the Cs1 O2 Sb1 (001) surface (No. 15) (7.1-Å-thick slab) was studied in HSE06@PBE, where its CBM depth below vacuum equals 1.58 eV.
Within LDA, a (110)-oriented film of hafnium carbide (~10 Å thick, outermost C replaced by N) (remark: doubtful) is found to have a DOS at EF of 0.329 states/eV per atom.
Zr substituting for Ta in Na2TaNbO6 (R3) (1 in 4) was studied in vdW-DF-cx, where its total magnetic moment per cell equals 0.999 μ_B and its maximum spin magnetic moment on a single atom equals 0.100 μ_B.
Within PET-OMAD-S (machine-learned potential), HfTi3N2 (Amm2) is found to have a bulk modulus of 194 GPa.